PBE0@PBE gives W4Se5Te3 (space group P3m1, #156) a calculated electronic band gap of 1.6 eV.
GGA-PBE gives InAl2N3 (space group Cm) a calculated electronic band gap of 1.6 eV.
PBEsol0 gives ScMg2TaO6 (space group Fm-3m, #225) a calculated electronic band gap of 3.0 eV.
HSE gives Cd2ZnS2Se (space group P3m1, #156) a calculated electronic band gap of 1.6 eV.
TPSS gives Ag2CuSn (space group Pmm2, #25) (+0.5% [001] uniaxial strain) a calculated electronic band gap of 0.0 eV.
GGA-PBEsol gives B2 NiAl (space group Pm-3m, #221) (-1.6% isotropic strain within the (110) plane) a calculated electronic band gap of 0.0 eV. As measured, unstrained NiAl (CsCl structure, Pm-3m) has a band gap of 0 eV (metallic, no gap).
rSCAN predicts that orthorhombic TlI has a calculated electronic band gap of 2.4 eV. Measurements on it find a band gap of 2.79 eV.
r2SCAN+D3(BJ) gives WMo3S6Se2 (space group Cm, #8) a calculated electronic band gap of 0.9 eV.